First-principles data

compound; space group; case; functional; remark; result
F6 Ni3 O6 Sb4; I-43m; N_O, on 1 of 12 sublattice sites; DFT-HSE06; "not the ground state; doubtful: two programs disagree under PBEsol"; total magnetic moment per cell 11 μB
L12 FePd3; -; Pb_Pd, on 1 of 24 sublattice sites; DFT-r2SCAN; doubtful; total magnetic moment per cell 35.19 μB
AgMnSnSe4; Imma; neutral Se vacancy (next to 1 Ag, 1 Mn and 2 Sn), 28-atom cell; HISS; -; "total magnetic moment per cell 14.76 μB; maximum site-projected spin moment 4.291 μB"
Cs1 Na2 S4 Ta1; I-42m; Pb_Na, on 1 of 8 sublattice sites; r²SCAN+rVV10; -; "total magnetic moment per cell 1 μB; maximum site-projected spin moment 0.294 μB"
Cu2 F8 Mg1; I422; Zn_Cu, on 1 of 8 sublattice sites; DFT-r2SCAN; -; "total magnetic moment per cell 1 μB; maximum site-projected spin moment 0.275 μB"
scheelite-type LuVO4; I41/a; Pb_V, on 1 of 4 sublattice sites; DFT-PBEsol; -; "total magnetic moment per cell 1 μB; maximum site-projected spin moment 0.127 μB"
MgO2; Pa-3; B substituting for O, 3.12% B; PBEsol+D3(BJ); -; "total magnetic moment per cell 0.999 μB; maximum site-projected spin moment 0.124 μB"
Br1 Cs5 H4; C2/m; V_Cs^{0} (next to 6 H), 30 atoms/cell; LAK; -; "total magnetic moment per cell 1 μB; maximum site-projected spin moment 0.053 μB"